formula & space group & system & theory & result & measured \\
\hline
Al₃Ag & Pm3̄m & - & PET-MAD-S 1.6 (machine-learned potential) & V/N 16.1 Å³/atom & - \\
ordered W₀.₅Mo₀.₅N & P3m1 & neutral antisite Mo on the W sublattice (MoW), vs. pure elements, 36 atoms/cell & PET-OMat-S (machine-learned potential) & formation enthalpy -0.20 eV & - \\
WP & P6̄m2 & neutral antisite P on the W sublattice (PW), P-rich environment, 36 atoms per supercell & GGA-PBEsol & formation enthalpy 2.21 eV & - \\
PbTiO₃ & P4mm & neutral Pb monovacancy (VPb), vs. pure elements, 30 atoms/cell & LDA & formation enthalpy 4.35 eV & - \\
wurtzite AlAs & P6₃mc & (101̄0) surface, 6.9-Å-thick slab & LDA & electron affinity χ 4.06 eV & AlAs (zincblende, F-43m): electron affinity = 3.5 eV (298 K) \\
ZnSnBi₂ & R3m & (112̄0) surface, 9.4-Å-thick slab & GGA-PBE & mean nearest-neighbor separation 2.817 Å; separation of the film's two opposite outermost atomic planes 7.801 Å; shortest interatomic contact 2.733 Å & - \\
Ba₇SrZn₄S₁₂ & Pm & - & PET-MAD-S 1.6+D3(BJ) (machine-learned potential) & K_0 47 GPa & - \\
Hf2ZrMoPb2 & Immm & (001) surface, 15.1 Å film & GGA-PBEsol & work function φ 4.09 eV & - \\
In2Ga3P5 & R3m & (11-20) surface, 4.0 Å film & GGA-PBEsol & surface energy γ 0.60 J m⁻² & - \\
InGaSbAs & P3m1 & - & GGA-PBE & V/N 29.7 Å³/atom & - \\
KLaO2 & R-3m & Y substituting for La, 1 in 7 & GGA-PBEsol & lattice parameter along the a axis 3.653 Å; unit cell dimension c 18.53 Å; average distance from the dopant site to its 6 nearest neighbors 2.319 Å; change in average atomic volume -1.941 % & - \\
SnSi₂Ge₃ & I4̄m2 & (100) surface, hydrogen-terminated film, 8.1 Å thick & HSE & ionisation energy 4.77 eV & - \\